Calculated properties

PtSn2S5Se, neutral Va_Sn defect (next to 5 S and 1 Se) in a sheet, relative to the pure elements, supercell of 27 atoms by PBEsol → formation energy 3.70 eV
Zn3Mg2Se4Te (R3m), neutral Te_Se defect (site 4 of 4), relative to the pure elements, supercell of 40 atoms by PBEsol → formation energy 0.99 eV
WCu4 (Pm), neutral Cu-on-W antisite (14-fold site), 30-atom cell, Cu-rich by r2SCAN → formation energy 0.86 eV
VNbCSn (P-3m1), neutral C vacancy (next to 6 V), 32-atom cell, from the pure elements by r2SCAN (remark: doubtful) → formation energy 2.22 eV
La-Pd-Cu compound La2PdCu3 (Fmmm), neutral Pd_La defect (next to 8 Cu and 4 Pd), relative to the pure elements, supercell of 36 atoms by PBEsol (remark: doubtful) → formation energy 2.05 eV
WTa4C2N3 (Cm), neutral C_N defect (site 1 of 3), relative to the pure elements, supercell of 30 atoms by r2SCAN → formation energy 2.14 eV
magnesium nickel silicide MgNiSi (P4/nmm), neutral Si_Mg defect, relative to the pure elements, supercell of 48 atoms by LDA (remark: doubtful: it includes the strain energy of another functional's geometry) → formation energy 0.86 eV
NaICl2 (R-3m), neutral Va_Na defect, relative to the pure elements, supercell of 28 atoms by r2SCAN+D3(BJ) (remark: doubtful: it includes the strain energy of another functional's geometry) → formation energy 3.94 eV
gold silicide Au6Si (P4/mmm), neutral N_i defect, in the silicon-rich limit, using a cell of 28 atoms by MACE-MPA-0 (machine-learned potential) → formation energy 1.89 eV
HfPd9Sn2 (P4/mmm), neutral Pd vacancy (site 3 of 4), 24-atom cell, from the pure elements by r2SCAN → formation energy 1.39 eV
tungsten molybdenum selenide WMoSe4 (R3m), neutral Mo_Se defect (site 4 of 4), relative to the pure elements, supercell of 24 atoms by HSE06 (remark: doubtful: it includes the strain energy of another functional's geometry) → formation energy 4.86 eV
In3As2Sb (P63mc), neutral As_Sb defect, relative to the pure elements, supercell of 36 atoms by r2SCAN → formation energy -0.44 eV